Q: What does HSE give for Mn on Si's site in 4H-SiC (P63mc) (4H polytype, charge +1, spin 1, on the hexagonal site of Si, about C3v symmetry, nucleus: C with 3 Si at 1.90 Å and 1 Mn at 1.92 Å, 1.92 Å from the atom with the most spin, mean of 4 alike) (remark: may be spin-contaminated)?
A: The ¹³C Fermi contact term a is -29.3 MHz, the dipolar ¹³C hyperfine coupling constant T (A∥ = a$_{iso}$ + 2T) is -5.97 MHz, the Voronoi atomic spin population ρ is -0.172 electrons, the s-orbital spin population in the atom's PAW sphere is -0.012 electrons and the p-projected spin magnetization within the atom's PAW sphere is -0.111 electrons.